First-principles data

VCl3 [C2/m], sheet, 2 layers / PBEsol+DMFT / largest lasting moment of a d shell in the paramagnet: 2.019 μB / largest instantaneous moment of a d shell: 2.252 μB
TiAl5 intermetallic [C2/m, #12], (010) facet, 17.1 Å thick layer / PBEsol+DMFT / largest lasting moment of a d shell in the paramagnet: 0.288 μB / largest instantaneous moment of a d shell: 1.695 μB / mass enhancement of the quasiparticles: 1.145
TaVMn2Ir2Al2 [P-4m2, #115], neutral manganese-on-vanadium antisite, 32-site supercell / PBEsol+DMFT / largest lasting moment of a d shell in the paramagnet: 2.864 μB / largest instantaneous moment of a d shell: 3.183 μB
Fe9PtNi2 intermetallic [P4/mmm, #123] / PBEsol+DMFT / largest lasting moment of a d shell in the paramagnet: 2.111 μB / largest instantaneous moment of a d shell: 2.526 μB
Fe5NiB6 (iron nickel boride) [Amm2, #38], selenium replacing boron (site 1 of 4), 1-in-18 replacement / PBEsol+DMFT / largest lasting moment of a d shell in the paramagnet: 0.575 μB / largest instantaneous moment of a d shell: 1.777 μB
Ba2CoNaN [P4/mmm] / PBEsol+DMFT / largest lasting moment of a d shell in the paramagnet: 0.825 μB / largest instantaneous moment of a d shell: 1.706 μB / mass enhancement of the quasiparticles: 1.956
La3Rh9B2Sb [P-3m1, #164], chlorine replacing boron, 1-in-4 replacement / PBEsol+DMFT / largest lasting moment of a d shell in the paramagnet: 0.133 μB / largest instantaneous moment of a d shell: 1.226 μB
ZrCoSi (zirconium cobalt silicide) [P2_1/m, #11], (010) facet, 3.8 Å thick layer / PBEsol+DMFT / largest lasting moment of a d shell in the paramagnet: 0.237 μB / largest instantaneous moment of a d shell: 1.438 μB / mass enhancement of the quasiparticles: 1.218
SnNi2Se3 [P-3m1] / PBEsol+DMFT / largest lasting moment of a d shell in the paramagnet: 0.366 μB / largest instantaneous moment of a d shell: 1.101 μB / mass enhancement of the quasiparticles: 1.352
Co3PdNi intermetallic [R3m, #160], (11-20) facet, 5.1 Å thick layer / PBEsol+DMFT / largest lasting moment of a d shell in the paramagnet: 1.565 μB / largest instantaneous moment of a d shell: 1.876 μB / mass enhancement of the quasiparticles: 3.568
Mo2Ir3Co3 intermetallic [Amm2, #38] / PBEsol+DMFT / largest lasting moment of a d shell in the paramagnet: 0.414 μB / largest instantaneous moment of a d shell: 1.774 μB / mass enhancement of the quasiparticles: 1.542
CuO2Br(11-20) surface [R-3m, #166], 4.7 Å thick layer / PBEsol+DMFT / largest lasting moment of a d shell in the paramagnet: 0.584 μB / largest instantaneous moment of a d shell: 0.951 μB / mass enhancement of the quasiparticles: 1.985
RuFeSi (ruthenium iron silicide) [Cmcm, #63], cobalt replacing iron, 12.5% Co substitution / PBEsol+DMFT / largest lasting moment of a d shell in the paramagnet: 1.284 μB / largest instantaneous moment of a d shell: 2.056 μB
VPt2Ni intermetallic [F222, #22] / PBEsol+DMFT / largest lasting moment of a d shell in the paramagnet: 0.492 μB / largest instantaneous moment of a d shell: 1.938 μB / mass enhancement of the quasiparticles: 1.464
Mg2Ti3AlS8 (magnesium titanium aluminum sulfide) [R-3m, #166] / PBEsol+DMFT / largest lasting moment of a d shell in the paramagnet: 0.648 μB / largest instantaneous moment of a d shell: 1.534 μB
Ba2TiRuO6 (barium titanium ruthenium oxide) [P4/mmm, #123] / PBEsol+DMFT / largest lasting moment of a d shell in the paramagnet: 0.995 μB / largest instantaneous moment of a d shell: 1.778 μB
Ru3Co [P63/mmc] / PBEsol+DMFT / largest lasting moment of a d shell in the paramagnet: 0.194 μB / largest instantaneous moment of a d shell: 1.571 μB / mass enhancement of the quasiparticles: 1.287
Co3Si (cobalt silicide) [P6_3/mmc, #194], molybdenum replacing silicon, 1-in-6 replacement / PBEsol+DMFT / largest lasting moment of a d shell in the paramagnet: 0.307 μB / largest instantaneous moment of a d shell: 1.760 μB
Ni2Se3 (nickel selenide) [R-3, #148] / PBEsol+DMFT / largest lasting moment of a d shell in the paramagnet: 0.116 μB / largest instantaneous moment of a d shell: 1.075 μB / mass enhancement of the quasiparticles: 1.245
BaMoO3 (barium molybdenum oxide) [P6_3/mmc, #194] / PBEsol+DMFT / largest lasting moment of a d shell in the paramagnet: 0.473 μB / largest instantaneous moment of a d shell: 1.677 μB
NbIr3 intermetallic [Pm-3m, #221] / PBEsol+DMFT / largest lasting moment of a d shell in the paramagnet: 0.000 μB / largest instantaneous moment of a d shell: 1.690 μB
V4N3 (vanadium nitride) [I4/mmm, #139] / PBEsol+DMFT / largest lasting moment of a d shell in the paramagnet: 0.323 μB / largest instantaneous moment of a d shell: 1.800 μB / mass enhancement of the quasiparticles: 1.403
D03 Fe3Ga, germanium replacing iron (next to 8 Fe), 16.7% Ge substitution / PBEsol+DMFT / largest lasting moment of a d shell in the paramagnet: 2.240 μB / largest instantaneous moment of a d shell: 2.552 μB
TiCo3Al2 intermetallic [Cmmm, #65], (010) facet, 6.1 Å thick layer / PBEsol+DMFT / largest lasting moment of a d shell in the paramagnet: 0.208 μB / largest instantaneous moment of a d shell: 1.603 μB / mass enhancement of the quasiparticles: 1.354
Ta2AlC MAX phase, titanium replacing tantalum, 1-in-16 replacement / PBEsol+DMFT / largest lasting moment of a d shell in the paramagnet: 0.012 μB / largest instantaneous moment of a d shell: 1.565 μB
rutile germanium(IV) oxide [P4_2/mnm, #136], copper replacing germanium, 1-in-8 replacement / PBEsol+DMFT / largest lasting moment of a d shell in the paramagnet: 0.172 μB / largest instantaneous moment of a d shell: 0.950 μB
Y6FeSn2 [P-62m], (10-10) surface, 7.0 Å film / PBEsol+DMFT / largest lasting moment of a d shell in the paramagnet: 0.376 μB / largest instantaneous moment of a d shell: 1.915 μB / mass enhancement of the quasiparticles: 1.075
CoCuAl intermetallic [P2_1/m, #11] / PBEsol+DMFT / largest lasting moment of a d shell in the paramagnet: 0.895 μB / largest instantaneous moment of a d shell: 1.566 μB
IrCo5Ni [I4mm] / PBEsol+DMFT / largest lasting moment of a d shell in the paramagnet: 0.910 μB / largest instantaneous moment of a d shell: 1.651 μB / mass enhancement of the quasiparticles: 2.170
Rb2KCoH6 (rubidium potassium cobalt hydride) [Fm-3m, #225] / PBEsol+DMFT / largest lasting moment of a d shell in the paramagnet: 0.000 μB / largest instantaneous moment of a d shell: 1.184 μB
FeZn [P4/mmm] / PBEsol+DMFT / largest lasting moment of a d shell in the paramagnet: 1.865 μB / largest instantaneous moment of a d shell: 2.305 μB
ScNiAlN (scandium nickel aluminum nitride) [P4/nmm, #129], (101) facet, 9.4 Å thick layer / PBEsol+DMFT / largest lasting moment of a d shell in the paramagnet: 0.184 μB / largest instantaneous moment of a d shell: 0.969 μB / mass enhancement of the quasiparticles: 1.205